First-principles data

1. Cd₃Te₂S [Cc, monoclinic]: the study of doping limits (r2SCAN+rVV10, against HSE06's band edges) n-type doping limit below the conduction-band bottom -0.49 eV, p-type doping limit above the valence-band top -0.18 eV
2. Li₄GeO₄ [Cmcm, orthorhombic]: the study of doping limits (r2SCAN, against HSE06's band edges) n-type doping limit below the conduction-band bottom 1.48 eV, p-type doping limit above the valence-band top 0.95 eV, lower doping limit 0.95 eV
3. Li3TeSe3Cl [R3m]: the study of doping limits (r2SCAN+rVV10, against HSE06's band edges) n-type doping limit below the conduction-band bottom 0.30 eV, p-type doping limit above the valence-band top 0.81 eV
4. rhombohedral perovskite AlBiO₃: the study of doping limits (r2SCAN, against HSE06's band edges) n-type doping limit below the conduction-band bottom 1.17 eV, p-type doping limit above the valence-band top 1.01 eV
5. ZnCu₂SiSeS₃ [Cm, monoclinic]: the study of doping limits (r2SCAN+rVV10, against HSE06's band edges) n-type doping limit below the conduction-band bottom 1.50 eV, p-type doping limit above the valence-band top 0.17 eV, lower doping limit 0.17 eV
6. Al₂SnTe (aluminum tin telluride) [I-42d, tetragonal]: the study of doping limits (r2SCAN, against HSE06's band edges) n-type doping limit below the conduction-band bottom 0.40 eV, p-type doping limit above the valence-band top 0.26 eV
7. La₂BeGa₂O₇ (lanthanum beryllium gallium oxide) [P-42₁m, tetragonal]: the study of doping limits (r2SCAN, against HSE06's band edges) n-type doping limit below the conduction-band bottom 1.43 eV, p-type doping limit above the valence-band top 2.42 eV
8. Li2SrSnTe4 [I-42m]: the study of doping limits (r2SCAN, against HSE06's band edges) n-type doping limit below the conduction-band bottom 0.143 eV, p-type doping limit above the valence-band top -0.02 eV
9. InAlN2 [Pna21]: the study of doping limits (r2SCAN, against HSE06's band edges) n-type doping limit below the conduction-band bottom -1.32 eV, p-type doping limit above the valence-band top 0.28 eV
10. Ba₃AlSb₃ (barium aluminum antimonide) [Cmce, orthorhombic]: the study of doping limits (r2SCAN+rVV10, against HSE06's band edges) n-type doping limit below the conduction-band bottom -0.18 eV, p-type doping limit above the valence-band top -0.07 eV
11. NaInTe₂ (sodium indium telluride) [I4/mcm, tetragonal]: the study of doping limits (r2SCAN+rVV10, against HSE06's band edges) n-type doping limit below the conduction-band bottom 0.16 eV, p-type doping limit above the valence-band top -0.11 eV, lower doping limit -0.11 eV
12. Zn₃BeO₄ (zinc beryllium oxide) [I-42m, tetragonal]: the study of doping limits (r2SCAN, against HSE06's band edges) n-type doping limit below the conduction-band bottom -1.01 eV, p-type doping limit above the valence-band top 0.48 eV, lower doping limit -1.01 eV
13. MgCd₂O₃ (magnesium cadmium oxide) [Cmc2₁, orthorhombic]: the study of doping limits (r2SCAN, against HSE06's band edges) n-type doping limit below the conduction-band bottom -1.91 eV, p-type doping limit above the valence-band top 0.50 eV
14. CdCu₂SiTe₂S₂ [C2, monoclinic]: the study of doping limits (r2SCAN, against HSE06's band edges) n-type doping limit below the conduction-band bottom 1.01 eV, p-type doping limit above the valence-band top -0.11 eV
15. Ga₂TeSe₂ [I4₁md, tetragonal]: the study of doping limits (r2SCAN, against HSE06's band edges) n-type doping limit below the conduction-band bottom 0.251 eV
16. alpha-AgSbS₂ [C2/c, monoclinic]: the study of doping limits (r2SCAN, against HSE06's band edges) n-type doping limit below the conduction-band bottom 0.60 eV
17. cubic SnCa₂ [Fm-3m, cubic]: the study of doping limits (r2SCAN, against HSE06's band edges) n-type doping limit below the conduction-band bottom -1.09 eV, p-type doping limit above the valence-band top 0.48 eV
18. chalcopyrite CdSnAs2 [I-42d]: the study of doping limits (r2SCAN, against HSE06's band edges) n-type doping limit below the conduction-band bottom -0.92 eV, p-type doping limit above the valence-band top -0.09 eV
19. double perovskite BiLaSr₂O₆: the study of doping limits (r2SCAN, against HSE06's band edges) n-type doping limit below the conduction-band bottom 1.12 eV, p-type doping limit above the valence-band top 1.66 eV
20. MgGeTeO6 [P-31c]: the study of doping limits (r2SCAN, against HSE06's band edges) n-type doping limit below the conduction-band bottom 0.94 eV, p-type doping limit above the valence-band top 1.85 eV
21. CdZn₄Se₅ (cadmium zinc selenide) [I-4m2, tetragonal]: the study of doping limits (r2SCAN, against HSE06's band edges) n-type doping limit below the conduction-band bottom -0.22 eV, p-type doping limit above the valence-band top -0.37 eV, higher doping limit -0.22 eV
22. SrLa2Te4 [I-42d]: the study of doping limits (r2SCAN+rVV10, against HSE06's band edges) n-type doping limit below the conduction-band bottom -0.091 eV, p-type doping limit above the valence-band top 0.97 eV
23. ZnAg₂SiSe₄ [I-4, tetragonal]: the study of doping limits (r2SCAN, against HSE06's band edges) n-type doping limit below the conduction-band bottom 0.731 eV, p-type doping limit above the valence-band top 0.24 eV
24. perovskite GaDyO₃: the study of doping limits (r2SCAN, against HSE06's band edges) n-type doping limit below the conduction-band bottom 1.20 eV, p-type doping limit above the valence-band top 1.09 eV
25. CsCdP (cesium cadmium phosphide) [P4/nmm, tetragonal]: the study of doping limits (r2SCAN+rVV10, against HSE06's band edges) n-type doping limit below the conduction-band bottom -0.32 eV, p-type doping limit above the valence-band top -0.36 eV, lower doping limit -0.36 eV
26. K2CuTaO4 [P4/mmm]: the study of doping limits (r2SCAN, against HSE06's band edges) n-type doping limit below the conduction-band bottom 0.68 eV
27. α-Zn₂BaAs₂: the study of doping limits (r2SCAN, against HSE06's band edges) n-type doping limit below the conduction-band bottom 0.00 eV, p-type doping limit above the valence-band top -0.90 eV, lower doping limit -0.90 eV
28. Li₄SrN₂ (lithium strontium nitride) [I4₁/amd, tetragonal]: the study of doping limits (r2SCAN, against HSE06's band edges) n-type doping limit below the conduction-band bottom -0.87 eV, p-type doping limit above the valence-band top 0.72 eV, lower doping limit -0.87 eV
29. Ag₂InGaSe₄ (silver indium gallium selenide) [I-4, tetragonal]: the study of doping limits (r2SCAN, against HSE06's band edges) n-type doping limit below the conduction-band bottom -0.03 eV, p-type doping limit above the valence-band top -0.03 eV
30. BeMgSi₂P₄ [I-4, tetragonal]: the study of doping limits (r2SCAN, against HSE06's band edges) n-type doping limit below the conduction-band bottom -0.21 eV, p-type doping limit above the valence-band top 0.81 eV, lower doping limit -0.21 eV
31. CdIn2SnP4 [I-42m]: the study of doping limits (r2SCAN, against HSE06's band edges) n-type doping limit below the conduction-band bottom -0.07 eV, p-type doping limit above the valence-band top 0.50 eV
32. Li₂SnSe₃ (lithium tin selenide) [Cc, monoclinic]: the study of doping limits (r2SCAN+rVV10, against HSE06's band edges) n-type doping limit below the conduction-band bottom -0.02 eV, p-type doping limit above the valence-band top 0.48 eV, lower doping limit -0.02 eV